Task: estimate the GGA-PBE result for a two-dimensional crystal of ZrTe$_2$ (-0.5% uniaxial strain along the shortest lattice vector).
Answer: vacuum work function 4.81 eV

Task: estimate the r²SCAN result for a two-dimensional crystal of Hf$_2$SnS$_6$.
Answer: IP 6.84 eV